Simulation summary

Compound  Case  Method  Remark  Result
(111) face of bare copper  ordered monolayer of the alkyne C6H10 (R-C≡CH → RCC* + ½ H2, R = butyl), coverage 4.55 molecules nm⁻², 1 per surface cell  r²SCAN+rVV10 on rev-vdW-DF2 geometries  not checked against measurements  reaction energy per molecule relative to the uncoated surface and gas-phase molecules (negative = favorable) -1.16 eV; work function of the surface without the monolayer 4.94 eV
pristine (0001) face of the α polymorph of Al2O3  ordered monolayer of the thiol C11H22S (R-SH → RS* + H*, R = undec-10-enyl, H* on a surface anion), coverage 3.41 molecules nm⁻², 2 per surface cell  BEEF-vdW on rev-vdW-DF2 geometries  not checked against measurements  reaction energy per molecule relative to the uncoated surface and gas-phase molecules (negative = favorable) -1.89 eV